{"compound": "Y₂Zr₂O₇ (yttrium zirconate)", "space_group": "#8", "method": "DFT (r2SCAN)", "net spin moment [μB/atom]": 0.00}
{"compound": "MoGa₂BaS₆", "space_group": "#1", "method": "DFT (r2SCAN)", "formation enthalpy [eV/atom]": -1.23}